rVV10 gives Pd2GeO6 (C2/m) a m_h* (harmonic average over directions) of 2.323 m_e, a modulus of rigidity (Hill average) of 45.49 GPa, an E_VRH of 114.4 GPa and a polycrystalline Poisson's ratio ν (Hill average) of 0.258.
r2SCAN+D3(BJ) predicts that a 2D sheet of Ge3AsP2 (C2/m) (1L) has a m_h* (harmonic average over directions) of 1.217 m_e.